First-principles data

Formula	System	Theory	Remark	Stable charge with the Fermi level at the VBM of Si0.5Ge0.5 [e]	Stable charge with the Fermi level at the CBM of Si0.5Ge0.5 [e]
Si dangling bond bonded to two Si atoms and one Ge atom near the interface of a HfO2/SiO2 gate stack on strained Si0.5Ge0.5(001), Si0.5Ge0.5 at the in-plane lattice constant of Si	0.6 Å into the Si0.5Ge0.5 from interface 4, the lower (001) face of Si0.5Ge0.5 against SiO2	HISS	one site in one model; shallow levels aren't counted	0.00	-1
interstitial H near the interface of pseudomorphic Si0.5Ge0.5 on Si(001)	4.1 Å into the Si from interface 1, bonded to 2 Si at charge +1, bonded to 1 Si at charge -1	HSE06	one site in one model; shallow levels aren't counted	1	-1